Computed values

[r2SCAN molecular dynamics] α-Al2O3 (0001) surface after substituting 2 F for O at 7.3 per square nanometre, starting from the bare surface, recoil ejection of AlF from the surface, centre-of-mass kick of 8.51 eV on AlF along the outward normal, anchored by 1 Al-O and 2 Al-F bonds, Al 0.88 Å under the highest atom, 1.37 nm² cell, 0 K, one trajectory, fragment defined as the kicked atoms plus attached ligands, excluding any that came off: F_restore on the departing fragment, t = 155.91 fs = -0.12 eV/Å, F_restore on the departing fragment, t = 251.57 fs = -0.77 eV/Å
[r2SCAN meta-GGA] Ru (P63/mmc), cleavage through a sheet of Se on Ru sites in the (0001) plane, 3.95 Se per nm² or 1 per 4 primitive cells of the plane, neutral cell, cut between atomic planes 2.13 Å apart (remark: not checked against measurements): change in work of separation per Se solute atom vs. the undoped crystal, without surface relaxation = -2.52 eV, maximum traction under rigid separation = 28.8 GPa, peak traction change Δσ_max/σ_max,0 relative to the pure crystal = -27.3 %
[ωB97X-D3(BJ)] gaseous MoO(OOSi(OSiH3)3)(OH)Br2: total dipole moment = 4.47 D
[rev-vdW-DF2 on r2SCAN+rVV10 geometries] glassy In2O3, reaction In-O + NH3 → In-NH2 + H-O of one molecule with one In-O bond, site: one bond selected for low TS energy, length: 2.1 Å, attacked In neighbours: 5 O, leaving O neighbours: 4 In, angles to the bond at O: 109°, 122°, 123° (remark: barely checked against measurements; a learned potential made the glass; other bonds change too; probably about 0.2 eV too low, to judge by coupled cluster on molecules; the search is unsure in glasses with a metal; leaves out any barrier to the bond's final parting; includes a lasting rearrangement of the glass): energy of the transition state with respect to the separated reactants (free molecule and glass) = 1.20 eV
[rev-vdW-DF2] splitting of adsorbed Ta(CH3) into adsorbed Ta(CH2) and one hydrogen adatom on the nitrogen-terminated (10-11) plane of epsilon-phase TaN (remark: this method missed its lab check): activation energy from the adsorbed reactant = 0.38 eV
[r2SCAN meta-GGA] a-InGaZnO (In:Ga:Zn = 2:3:1), Ga atom (with a share of the trapped electrons; neighbours O at 1.87, 1.92 and 1.96 Å; nearest metal In at 3.07 Å; 1.59 Å from the defect) at an O vacancy (charge 0; the missing O was bonded to 2 In and 2 Ga; nearest metals Ga at 1.6 Å, In at 2.0 Å, In at 2.2 Å, Ga at 2.2 Å and Zn at 3.5 Å) (remark: a learned potential made the glass): excess s-electron population in the atomic sphere over that of the same atom in the absence of the defect = 0.09
[r2SCAN ΔSCF on r2SCAN+rVV10 geometries] clean (10-10) surface of β-Si3N4, surface N atom (bonded to 3 Si; 2.0 Å below the adsorbate-free surface's top heavy atom; one of 2 alike) beside reacted SiCl4 (split into Cl2Si (on N) and 2 × Cl (on Si)), 0.76 nm⁻² coverage (remark: its lab check passed, but had no case like this; other products may be lower): N 1s core ionization energy (relative to the vacuum level of the surface with no adsorbate, calibrated using one experimental peak) = 403.41 eV, N 1s CLS relative to the substrate component = -0.10 eV, N 1s BE shift from the substrate line (initial-state part only) = 0.07 eV, core-hole screening contribution to the N 1s BE shift relative to the substrate signal = -0.17 eV
[PBEsol ΔSCF on HSE06 geometries] Si3N4 on the polar faces of Al0.25Ga0.75N, Si atom (bonded to 4 N at 1.66 to 1.86 Å; 3.1 Å from the defect's centre; 3.2 Å into the amorphous Si3N4 from the interface at the metal face (0001) of Al0.25Ga0.75N) at an N vacancy (charge +3; 5.3 Å into the amorphous Si3N4 from the interface at the N face (000-1) of Al0.25Ga0.75N) in a stack (remark: atoms' shifts narrowly missed their lab check; one small model of the interface; includes a wider rearrangement of the stack; atoms move off their sites; the frozen core made Si's shifts 12% too large in test molecules): Si 2p CLS vs. the same atom with the defect absent = 1.21 eV, initial-state term of ΔE_B(Si 2p) relative to the same atom in the defect-free model = 1.22 eV, final-state relaxation contribution to the Si 2p BE shift vs. the same atom with no defect = -0.01 eV